First-principles data

the ligand redistribution ReF$_{6}$(g) + Al(C$_{2}$H$_{5}$)$_{3}$(g) → Re(C$_{2}$H$_{5}$)F$_{5}$(g) + Al(C$_{2}$H$_{5}$)$_{2}$F(g) was studied in ωB97M-V//ωB97X-D3(BJ) (remark: not checked against measurements; strong spin-orbit coupling is left out), where its enthalpy change from reactants to products at 298 K equals -132.2 kJ/mol, its ΔG of reaction at 100 °C and 1 bar equals -138.7 kJ/mol, its ΔG of reaction at 200 °C and 1 bar equals -140.5 kJ/mol, its ΔG of reaction at 300 °C and 1 bar equals -142.3 kJ/mol and its ΔG of reaction at 400 °C and 1 bar equals -144.1 kJ/mol.
the gas-phase reaction SnH$_{3}$(CH$_{3}$) + H$_{2}$ → SnH$_{4}$ + CH$_{4}$ was studied in PW6B95-D3(BJ)//ωB97X-D3(BJ), where its enthalpy change from reactants to products at 298 K equals -37.1 kJ/mol.
Within PBE0-D3(BJ)//ωB97X-D3(BJ), the gas-phase abstraction Rh(EtCp)(cod) + CH3 → Rh(cyclo[C(CH2CH2)CHCHCHCH])(cod) + CH4 (cod: 1,5-cyclooctadiene) (remark: the same calculation in ωB97M-V missed its lab check on transition metals' reaction enthalpies) is found to have an enthalpy change from reactants to products at 298 K of -17.4 kJ/mol.
Within CCSD(T)//ωB97X-D3(BJ), the gas-phase reaction Hf(CH$_{3}$O)$_{2}$(NH$_{2}$)$_{2}$ + NH$_{3}$ → Hf(CH$_{3}$O)(NH$_{2}$)$_{3}$ + CH$_{3}$OH (remark: the same calculation in ωB97M-V missed its lab check on transition metals' reaction enthalpies) is found to have an enthalpy change from reactants to products at 298 K of 74.8 kJ/mol.
Within r2SCAN-D4//ωB97X-D3(BJ), the ligand redistribution RuHCl$_{3}$(g) + AlH$_{3}$(g) → RuH$_{2}$Cl$_{2}$(g) + AlH$_{2}$Cl(g) (remark: not checked against measurements; a ground state's spin is unsure) is found to have an enthalpy change from reactants to products at 298 K of -159.3 kJ/mol.
the gas-phase ligand exchange AlH2(CH3) + BH3 → AlH3 + BH2CH3 was studied in r2SCAN-D4//ωB97X-D3(BJ) (remark: not checked against measurements), where its enthalpy change from reactants to products at 298 K equals -12.6 kJ/mol.
Within PW6B95-D3(BJ)//ωB97X-D3(BJ), the ligand redistribution Ga(C$_{2}$H$_{5}$)$_{3}$(g) + GeH$_{4}$(g) → GaH(C$_{2}$H$_{5}$)$_{2}$(g) + GeH$_{3}$CH$_{2}$CH$_{3}$(g) (remark: not checked against measurements) is found to have an enthalpy change from reactants to products at 298 K of -0.4 kJ/mol.
Within r2SCAN-D4//ωB97X-D3(BJ), the gas-phase protolysis NiCp2 + HBr → NiCpBr + CpH (remark: the same calculation in ωB97M-V missed its lab check on transition metals' reaction enthalpies) is found to have an enthalpy change from reactants to products at 298 K of 0.4 kJ/mol.
the gas-phase reaction SiH$_{2}$Cl$_{2}$ + PH$_{3}$ → PH$_{2}$SiHCl$_{2}$ + H$_{2}$ was studied in PW6B95-D3(BJ)//ωB97X-D3(BJ), where its enthalpy change from reactants to products at 298 K equals -13.0 kJ/mol.
Within r2SCAN-D4//ωB97X-D3(BJ), the gas-phase ligand exchange Ni(Me-amd)2 + BH3 → NiH(Me-amd) + BH2N(C(CH3)(NCH3))(CH3) (Me-amd: N,N'-dimethylacetamidinate) (remark: not checked against measurements) is found to have an enthalpy change from reactants to products at 298 K of 6.6 kJ/mol.
Within r2SCAN-D4//ωB97X-D3(BJ), the ligand redistribution SnH(CH$_{3}$)$_{3}$(g) + SiH$_{4}$(g) → SnH$_{2}$(CH$_{3}$)$_{2}$(g) + SiH$_{3}$CH$_{3}$(g) (remark: not checked against measurements) is found to have an enthalpy change from reactants to products at 298 K of -18.5 kJ/mol.
the ligand redistribution HfI$_{4}$(g) + SiCl$_{4}$(g) → HfClI$_{3}$(g) + SiCl$_{3}$I(g) was studied in CCSD(T)//ωB97X-D3(BJ) (remark: not checked against measurements), where its enthalpy change from reactants to products at 298 K equals 8.4 kJ/mol.
the gas-phase protolysis BBr3 + CH3SH → BBr2SCH3 + HBr was studied in ωB97M-V//ωB97X-D3(BJ), where its enthalpy change from reactants to products at 298 K equals -20.3 kJ/mol, its ΔG of reaction at 100 °C and 1 bar equals -15.8 kJ/mol, its ΔG of reaction at 200 °C and 1 bar equals -14.6 kJ/mol, its ΔG of reaction at 300 °C and 1 bar equals -13.5 kJ/mol and its ΔG of reaction at 400 °C and 1 bar equals -12.5 kJ/mol.
Within PW6B95-D3(BJ)//ωB97X-D3(BJ), the gas-phase silylation Ni(CH2CHCH2)Cp + SiHCl3 → Ni(SiCl3)Cp + CH3CHCH2 (remark: not checked against measurements; a ground state's spin is unsure) is found to have an enthalpy change from reactants to products at 298 K of 33.7 kJ/mol.
Within PW6B95-D3(BJ)//ωB97X-D3(BJ), the abstraction reaction B(CH$_{3}$)$_{3}$ + CH$_{3}$ → B(CH$_{2}$)(CH$_{3}$)$_{2}$ + CH$_{4}$ in the gas phase is found to have an enthalpy change from reactants to products at 298 K of -40.6 kJ/mol.
Within CCSD(T)//ωB97X-D3(BJ), the gas-phase oxidative addition of CH$_{4}$ to Ru(CH$_{2}$CHCHCH$_{2}$)(CO)$_{2}$ to form RuH(CH$_{2}$CHCHCH$_{2}$)(CH$_{3}$)(CO)$_{2}$ (remark: the same calculation in ωB97M-V missed its lab check on transition metals' reaction enthalpies; a species has a lower, rearranged form; the path may end in a higher isomer of the product) is found to have an enthalpy change from reactants to products at 298 K of 26.0 kJ/mol.
Within PBE0-D3(BJ)//ωB97X-D3(BJ), the gas-phase SiH$_{2}$Cl$_{2}$ oxidative addition to Rh(Me-amd)(CO) (product Rh(Me-amd)(SiH$_{2}$Cl)Cl(CO)) (Me-amd: N,N'-dimethylacetamidinate) (remark: the same calculation in ωB97M-V missed its lab check on transition metals' reaction enthalpies) is found to have an enthalpy change from reactants to products at 298 K of -142.5 kJ/mol.
Within CCSD(T)//ωB97X-D3(BJ), the gas-phase reaction Al(CH$_{3}$)$_{2}$(NH$_{2}$) + NH$_{3}$ → Al(CH$_{3}$)(NH$_{2}$)$_{2}$ + CH$_{4}$ is found to have an enthalpy change from reactants to products at 298 K of -91.7 kJ/mol.
the ligand redistribution PtF$_{6}$(g) + In(CH$_{3}$)$_{3}$(g) → Pt(CH$_{3}$)F$_{5}$(g) + In(CH$_{3}$)$_{2}$F(g) was studied in CCSD(T)//ωB97X-D3(BJ) (remark: not checked against measurements; a large T1 diagnostic; a species has a lower, rearranged form; strong spin-orbit coupling is left out; a species is a high-lying triplet, not what would really form), where its enthalpy change from reactants to products at 298 K equals -220.3 kJ/mol.
Within CCSD(T)//PBE0-D3(BJ), the gas-phase reaction PtF4 → PtF3 + F (remark: not checked against measurements; the program warned about an electronic state; spin-orbit coupling is treated only roughly) is found to have a molar enthalpy of reaction at 298 K of 269.8 kJ/mol.
Within r2SCAN-D4//ωB97X-D3(BJ), VCl4 + Si2H6 → VHCl3 + SiH3SiH2Cl (gas-phase ligand exchange) (remark: not checked against measurements) is found to have an enthalpy change from reactants to products at 298 K of 63.7 kJ/mol.
Within r2SCAN-D4//ωB97X-D3(BJ), the gas-phase reaction BBr(NH$_{2}$)$_{2}$ + NH$_{3}$ → B(NH$_{2}$)$_{3}$ + HBr is found to have an enthalpy change from reactants to products at 298 K of 9.8 kJ/mol.
the gas-phase oxidative addition Rh(CH2CHCH2)(CO)2 + SiHCl3 → RhH(CH2CHCH2)(SiCl3)(CO)2 was studied in ωB97M-V//ωB97X-D3(BJ) (remark: this method missed its lab check on transition metals' reaction enthalpies; a species has a lower, rearranged form), where its enthalpy change from reactants to products at 298 K equals -50.5 kJ/mol, its ΔG of reaction at 100 °C and 1 bar equals 15.5 kJ/mol, its ΔG of reaction at 200 °C and 1 bar equals 33.8 kJ/mol, its ΔG of reaction at 300 °C and 1 bar equals 52.0 kJ/mol and its ΔG of reaction at 400 °C and 1 bar equals 70.1 kJ/mol.
Within ωB97M-V//ωB97X-D3(BJ), the gas-phase ligand exchange Ru(acac)2(CO)2 + SiH2I2 → Ru(acac)I(CO)2 + SiH2IOC(CH3)(CHC(CH3)(O)) (acac: acetylacetonate) (remark: not checked against measurements) is found to have an enthalpy change from reactants to products at 298 K of 30.5 kJ/mol, a ΔG of reaction at 100 °C and 1 bar of 22.3 kJ/mol, a ΔG of reaction at 200 °C and 1 bar of 19.8 kJ/mol, a ΔG of reaction at 300 °C and 1 bar of 17.3 kJ/mol and a ΔG of reaction at 400 °C and 1 bar of 14.7 kJ/mol.
Within r2SCAN-D4//ωB97X-D3(BJ), the gas-phase protolysis TaH3Cp2 + CH3CH2OH → TaH3(CH3CH2O)Cp + CpH (remark: the same calculation in ωB97M-V missed its lab check on transition metals' reaction enthalpies) is found to have an enthalpy change from reactants to products at 298 K of 63.3 kJ/mol.
Nb(N(CH$_{3}$)$_{2}$)5 + CH$_{3}$ → Nb(CH$_{3}$NCH$_{2}$)(N(CH$_{3}$)$_{2}$)4 + CH$_{4}$ in the gas phase was studied in r2SCAN-D4//ωB97X-D3(BJ) (remark: the same calculation in ωB97M-V missed its lab check on transition metals' reaction enthalpies), where its enthalpy change from reactants to products at 298 K equals -83.4 kJ/mol.
the CpNi(allyl) + SiCl$_{4}$ → CpNiCl + SiCl$_{3}$CH$_{2}$CHCH$_{2}$ exchange in the gas phase was studied in CCSD(T)//ωB97X-D3(BJ) (remark: not checked against measurements; a large T1 diagnostic), where its enthalpy change from reactants to products at 298 K equals 50.1 kJ/mol.
Within ωB97M-V//ωB97X-D3(BJ), the gas-phase ligand exchange between Rh(hfac)(CO)$_{2}$ and Al(CH$_{3}$)$_{2}$Cl yielding RhCl(CO)$_{2}$ and Al(hfac)(CH$_{3}$)$_{2}$ (hfac: hexafluoroacetylacetonate) (remark: not checked against measurements) is found to have an enthalpy change from reactants to products at 298 K of 0.3 kJ/mol, a ΔG of reaction at 100 °C and 1 bar of -1.7 kJ/mol, a ΔG of reaction at 200 °C and 1 bar of -2.5 kJ/mol, a ΔG of reaction at 300 °C and 1 bar of -3.3 kJ/mol and a ΔG of reaction at 400 °C and 1 bar of -4.2 kJ/mol.
Within PW6B95-D3(BJ)//ωB97X-D3(BJ), the gas-phase reaction SiHCl$_{3}$ + CH$_{3}$CH$_{2}$OH → SiHCl$_{2}$OCH$_{2}$CH$_{3}$ + HCl is found to have an enthalpy change from reactants to products at 298 K of -26.1 kJ/mol.
the gas-phase ligand exchange InCl3 + SiH2I2 → InCl2I + SiH2ClI was studied in r2SCAN-D4//ωB97X-D3(BJ) (remark: not checked against measurements), where its enthalpy change from reactants to products at 298 K equals -44.3 kJ/mol.
Within PW6B95-D3(BJ)//ωB97X-D3(BJ), the gas-phase reaction Ta(CH$_{3}$)$_{3}$Cl$_{2}$ + CH$_{3}$OH → Ta(CH$_{3}$O)(CH$_{3}$)$_{3}$Cl + HCl (remark: the same calculation in ωB97M-V missed its lab check on transition metals' reaction enthalpies) is found to have an enthalpy change from reactants to products at 298 K of -14.0 kJ/mol.
the gas-phase protonolysis SiH$_{3}$N(CH$_{3}$)$_{2}$ + CH$_{3}$SH → SiH$_{2}$(N(CH$_{3}$)$_{2}$)(SCH$_{3}$) + H$_{2}$ was studied in PW6B95-D3(BJ)//ωB97X-D3(BJ), where its enthalpy change from reactants to products at 298 K equals -58.9 kJ/mol.